Simulation summary

With optB86b-vdW on r²SCAN geometries, we obtain for vacancy-mediated migration of iron in MoC (molybdenum monocarbide) (space group P-6m2) (substituting for Mo, as a complex with a vacant Mo site) a magnetic moment of Fe at the transition state of 0 μ_B.
Calculations on vacancy-mediated migration of iron in Re (rhenium) (space group P63/mmc) (substituting for Re, as a complex with a vacant Re site) with RPBE on r²SCAN geometries yield a μ(Fe) in the lowest-energy state of 1.39 μ_B.